With PET-MAD-S 1.6 (machine-learned potential), we obtain for BaMgAg2Al (I-4m2) a lowest optical phonon frequency at Γ (imaginary shown as negative) of 79.63 1/cm.